Q: What does DFT-r2SCAN give for ordered HfVAs0.5P0.5 (space group Cmmm)?
A: The formation energy is -1.00 eV atom⁻¹.